First-principles data

Task: estimate the r2SCAN+rVV10//rev-vdW-DF2 result for the step Ru(acac)2(CO)2* → Ru(acac)2(CO)* + CO* on the (10-15) face of ruthenium precovered by 5.9 O atoms per nm² (1.69 nm² cell, acac: acetylacetonate) (remark: the same calculation in rev-vdW-DF2 missed its lab check on clean surfaces' barriers; the layer rearranges into a higher form than its reference, and a lower one may exist; the search may have missed a lower arrangement of the layer; any barrier to entering the layer is left out).
Answer: transition-state level on the energy profile, with the gas-phase reactant as zero -2.47 eV

Task: estimate the optB88-vdW//rev-vdW-DF2 result for the bond-breaking step CH3OH* → CH3O* + H* on iodine-precovered molybdenum (110), 6.2 I nm⁻² (supercell area of 1.12 nm²) (remark: the same calculation in rev-vdW-DF2 missed its lab check on clean surfaces' barriers; any barrier to entering the layer is left out).
Answer: transition-state level on the energy profile, with the gas-phase reactant as zero -0.16 eV

Task: estimate the rev-vdW-DF2 result for N2H4* → 2 NH2* on PF3-precovered Rh(111) (3.0 PF3/nm²) (supercell area of 1.01 nm²) (remark: this method missed its lab check on clean surfaces' barriers; any barrier to entering the layer is left out).
Answer: transition-state level on the energy profile, with the gas-phase reactant as zero -1.28 eV